crystal	case	theory	remark	result
Co(CO)3(NO) adsorbed on Al/Co-terminated CoAl(110) precovered with 14.3 Al per nm²	0.91 nm² cell	r2SCAN+rVV10//rev-vdW-DF2	the same calculation in rev-vdW-DF2 missed its lab check on clean surfaces; the surface itself rearranges; the layer rearranges into a lower form than its reference; an adsorbed state may be short-lived; the slab's lower magnetic state isn't used	adsorption energy (negative values indicate binding) -3.17 eV; shift in adsorption energy vs. the clean surface (positive if weaker) 0.03 eV
Si2H6/CoSi2(111) (Si-terminated) with 4.0 Cp/nm² preadsorbed	slab cell with a surface area of 1.49 nm²	RPBE//rev-vdW-DF2	the same calculation in rev-vdW-DF2 missed its lab check on clean surfaces; the layer has a lower arrangement that the search missed	adsorption energy (negative values indicate binding) 0.26 eV
F2 on F-functionalized α-cristobalite SiO2(101) (4.9 F per nm²)	adsorbed as the whole molecule, 0.61 per square nanometre	ωB97M-V//r2SCAN+rVV10	not checked against measurements	E_ads (negative for stable adsorption) -0.14 eV
W(CO)6 on GaN(0001) terminated by a 3:1 mix of OH and H2O on the top Ga atoms	adsorbed as the whole molecule, 0.95 per square nanometre	rev-vdW-DF2//r2SCAN+rVV10	not checked against measurements; the slab has an unscreened polarization field; the surface is metastable, as it has a lower form	E_ads (negative for stable adsorption) -0.31 eV
Cl2 on a free-standing WS2 monolayer	adsorbed as the whole molecule, 0.72 per square nanometre	RPBE-D3//r2SCAN+rVV10	not checked against measurements	E_ads (negative for stable adsorption) -0.24 eV
Si(OEt)4 adsorbed on hydroxylated rutile SnO2(110), with 4.7 terminal OH and 4.7 bridging OH per nm²	adsorbed as the whole molecule, 0.78 per square nanometre	r2SCAN+rVV10	not checked against measurements; depends on the slab's thickness	E_ads (negative for stable adsorption) -0.95 eV
MoO2Br2 adsorbed on Mo(321) with an B precoverage of 16.2 nm⁻²	slab cell with a surface area of 1.11 nm²	rev-vdW-DF2	this method missed its lab check on clean surfaces; it may split as it lands; the search may have missed a lower arrangement of the layer	adsorption energy (negative values indicate binding) -3.48 eV
NbI5 adsorbed on Si-terminated NbSi2(10-12) precovered with 9.8 H per nm²	1.53 nm² cell	RPBE//rev-vdW-DF2	the same calculation in rev-vdW-DF2 missed its lab check on clean surfaces; the surface itself rearranges; the layer rearranges into a higher form than its reference, and a lower one may exist	adsorption energy (negative values indicate binding) -0.04 eV